α-quartz SiO2(0001) with 9.7 geminal silanols per nm², band of the O-H stretch of hydrogen-bonded OH bonded to Si (the lower in wavenumber of 2 such; 4 modes per cell) at the reacting site before the step O-H* + HfCl4 → O-HfCl3* + HCl, 1.4 nm² cell / rev-vdW-DF2 (remark: not checked against measurements) / out-of-plane IR intensity per cell 23 km/mol